Simulation summary

| compound | case | theory | Si-H WBO (bond to leaving group) | IAO atomic charge at the Si centre [e] | leaving-hydrogen IAO charge [e] |
|---|---|---|---|---|---|
| second transition state in the aqueous cleavage of the Si-H bond of Si(OSiH3)(SiH3)2-H (a cluster model of silicon's native oxide) by HF with H3O⁺ | 3 further explicit waters, etchant at 1 mol/L, its parts already together, associative path; at this point: H transfer | ωB97M-V/SMD//B3LYP-D4 | 0.90 | 0.69 | -0.15 |
| the third transition state in the aqueous cleavage of the Si-H bond of SiF3-H by OH⁻ with N(CH3)4⁺ | 3 further explicit waters, etchant at 1 mol/L, its parts already together, associative path; at this point: Si-H breaks and 3 H transfers | ωB97M-V/SMD//B3LYP-D4 | 0.44 | 1.82 | -0.32 |